PbSnSe2 [P-1] was studied in DFT (r2SCAN), where its lattice constant a equals 4.313 Å, its unit cell dimension b equals 7.472 Å and its unit cell dimension c equals 7.479 Å.
Within MACE-MPA-0 (machine-learned potential), TaTiNbMo5 [Fmm2] is found to have a V/N of 16.4 Å³ per atom.
An O-on-N substitution (O_N) (next to 1 Hf and 5 Ti) in HfTi5N4 [P-1] (substituted fraction x = 1/12) was studied in MACE-MPA-0 (machine-learned potential), where its energy of substitution equals -1.15 eV.
Neutral antisite Cu on the In sublattice (Cu_In) in Au4Cu3In [C2/m] (32-site supercell, all Δμ = 0 relative to the elemental phases) was studied in r2SCAN+D3(BJ) (remark: doubtful), where its ΔEf equals 0.50 eV.
Within DFT (r2SCAN), Ir2Co3 [I4/mmm] is found to have an average DOS within approximately ±0.4 eV of the Fermi level of 1.072 states/eV per atom, a degree of spin polarisation around EF of -42.54 % and a maximum local spin moment of 2.064 Bohr magnetons.
Within DFT (r2SCAN), Al2AsSb [C2/m] is found to have an average DOS within approximately ±0.4 eV of the Fermi level of 0.335 states/eV per atom.
Within hybrid DFT (HSE06), Hf2TiN3 [P21/m] is found to have an average DOS within approximately ±0.4 eV of the Fermi level of 0.284 states/eV per atom.
Within DFT (PBEsol), the (1 0 1) surface of MnRh5In4 [P4/mmm] (d_slab = 9.3 Å) is found to have an electron work function of 3.98 eV.
Within hybrid DFT (HSE06), the (11-20) surface of Pd2NiAu [R-3m] (d_slab = 4.1 Å) is found to have a theoretical electronic band gap of 0.00 eV.
A (311)-oriented slab of nickel disilicide (thickness ≈ 15 Å, Sn substituted for the outermost Si) was studied in DFT (PBEsol), where its theoretical electronic band gap equals 0.00 eV.
Within DFT (r2SCAN), a neutral Rh-site vacancy (V_Rh) in Sr2Rh3Zn [R-3m] (24-atom simulation cell) is found to have an average DOS within approximately ±0.4 eV of the Fermi level of 0.725 states/eV per atom.
Within hybrid DFT (HSE06), a Hf-on-vanadium substitution (Hf_V) (site 1 of 4) in ZrTi3V8 [P3m1] (substituted fraction x = 1/24) is found to have an average DOS within approximately ±0.4 eV of the Fermi level of 1.123 states/eV per atom.
Within HSE03, a Bi-on-Sn substitution (Bi_Sn) in VSnS2Se2 [P-3m1] (substituted fraction x = 1/4) (remark: doubtful: the run may have ended in a false, metastable or unconverged electronic or spin state) is found to have a cell spin magnetic moment of 4.64 Bohr magnetons and a maximum local spin moment of 1.678 Bohr magnetons.
CrPt4Ni3 [C2/m] was studied in HSEsol, where its average DOS within approximately ±0.4 eV of the Fermi level equals 0.372 states/eV per atom, its degree of spin polarisation around EF equals -30.34 % and its maximum local spin moment equals 3.101 Bohr magnetons.
A neutral S-site vacancy (V_S) (site 1 of 2) in BaHf4S8 [R-3m] (26-site supercell, all Δμ = 0 relative to the elemental phases) was studied in DFT (PBEsol), where its ΔEf equals 4.16 eV.
Within r2SCAN+D3(BJ), IrSnS4 [P2/m] is found to have a mean interlayer d-spacing of 5.033 Å.
Neutral antisite Cu on the Al sublattice (Cu_Al) (next to 4 Al and 8 Cu) in Cu7GaAl4 [P-1] (24-atom simulation cell) was studied in hybrid DFT (HSE06), where its average DOS within approximately ±0.4 eV of the Fermi level equals 0.190 states/eV per atom.
Within DFT (LDA), the (0 0 1) surface of RhCo [P2/m] (d_slab = 12.6 Å) is found to have a total magnetic moment per atom of 0.96 Bohr magnetons per atom.
Within DFT (LDA), a two-dimensional crystal of W3Mo2S10 [Cm] (1L) (remark: doubtful: it includes the strain energy of another functional's geometry) is found to have a formation energy from the elements of -1.09 eV per atom.
Si4C3Ge [Pmn21] was studied in hybrid DFT (HSE06), where its theoretical electronic band gap equals 0.00 eV.
Within vdW-DF3-opt1, Pb substituting for Si in Ca2Pd6Si [R-3m] (1 in 4) is found to have an average DOS within approximately ±0.4 eV of the Fermi level of 0.253 states/eV per atom.
A neutral native Ga interstitial (Ga_i) in Sr4Zn3Ga [Pmm2] (32-atom simulation cell) was studied in MS1, where its average DOS within approximately ±0.4 eV of the Fermi level equals 0.750 states/eV per atom.
A neutral Au-site vacancy (V_Au) in Pd2AuSe3 [P-3m1] (36-site supercell, all Δμ = 0 relative to the elemental phases) was studied in hybrid DFT (HSE06) (remark: doubtful: it includes the strain energy of another functional's geometry), where its ΔEf equals 0.20 eV.
Ti2CrCo [Fm-3m] was studied in vdW-DF-C09 (remark: doubtful: it includes the strain energy of another functional's geometry), where its formation energy from the elements equals -0.23 eV per atom.
Within DD-RSH-CAM, Br substituting for I in Rb3OI [P63/mmc] (1 in 6) is found to have a theoretical widest band gap in the vicinity of the Fermi level of 3.822 eV and a theoretical energy gap between occupied and unoccupied states of 3.822 eV.
The (110) surface of Pd2Cu [I4/mmm] (9.6 Å film) was studied in HISS, where its average DOS within approximately ±0.2 eV of the Fermi level equals 0.409 states/eV per atom.
An Au-on-Ni substitution (Au_Ni) (11-fold site) in Ni6HfGe4 [P-6m2] (substituted fraction x = 1/18) was studied in DFT (r2SCAN), where its average DOS within approximately ±0.4 eV of the Fermi level equals 0.469 states/eV per atom.
A neutral Zn-site vacancy (v_Zn) in VCo5Zn2 [I4/mmm] (32-atom simulation cell) was studied in DFT (PBEsol) (remark: doubtful), where its cell spin magnetic moment equals 0.937 Bohr magnetons.
A Cd-on-In substitution (Cd_In) (site 2 of 4) in In4AlAsSb4 [P1] (substituted fraction x = 1/12) was studied in SOGGA, where its theoretical energy gap between occupied and unoccupied states equals 0.000 eV.
Within hybrid DFT (HSE06), the (0 0 1) surface of BaCuBSe3 [C2/m] (d_slab = 7.1 Å) is found to have a γ_surf of 0.11 J/m^2.
Within r2SCAN+rVV10, a neutral S-site vacancy (V_S) (next to 3 Li, 2 Mn and 1 Sc) in Li2ScMnS4 [P2/m] (32-site supercell, all Δμ = 0 relative to the elemental phases) (remark: doubtful: it includes the strain energy of another functional's geometry) is found to have a ΔEf of 1.44 eV.
A neutral F-site vacancy (V_F) (site 5 of 6) in a sheet of MnAs2F12 (45-atom simulation cell) was studied in HISS, where its IP equals 8.49 eV.